Calculations on MgAl2S4 (Fd-3m) with r²SCAN shifted to the HSE06 gap yield a direct-transition absorption onset at α = 10 × 10⁴ cm⁻¹ of 5.24 eV, an absorption coefficient at 589 nm from direct transitions of 0.00 per μm and a limiting efficiency of a 0.5-micrometre-thick solar cell based on the direct absorption spectrum of 0.0 %.